DFT results

tetragonal Y-Pd-In compound Y$_2$Pd$_2$In(100) surface (P4/mbm), 11.5 Å film
functional: HSE06
calculated band gap: 0.00 eV

orthorhombic HgCdSn$_4$Pb$_2$Te$_8$ (Fmmm)
functional: r2SCAN
energy of formation: -0.31 eV/atom